Simulation summary

| Formula | System | Functional | Remark | log10 of the upper limit to the high-pressure-limit rate constant (s⁻¹) at 200 °C | log10 of the upper limit to the high-pressure-limit rate constant (s⁻¹) at 300 °C | log10 of the upper limit to the high-pressure-limit rate constant (s⁻¹) at 400 °C |
|---|---|---|---|---|---|---|
| gas-phase reaction Si(OMe)3(acac) → Si(OMe)2(acac) + OMe | acac: acetylacetonato | a collision-limit estimate on ωB97M(2)//PBE0-D3(BJ) | not checked against measurements | -13.7 | -7.9 | -3.8 |
| gas-phase reaction AlFCl2 → AlFCl + Cl | - | a collision-limit estimate on ωB97M-V//PBE0-D3(BJ) | not checked against measurements | -37.0 | -27.6 | -21.0 |